Computed values

Q: What does r2SCAN+rVV10 shifted to the HSE06 gap give for BaBSe3 (P21/c)?
A: The calculated absorption edge offset above E_g is 0.12 eV, the direct absorption onset at α = 10 μm⁻¹ is 2.28 eV, the α at 589 nm (direct transitions only) is 0.00 per μm and the photovoltaic efficiency limit of a 0.5 μm film from direct optical transitions is 17.0 %.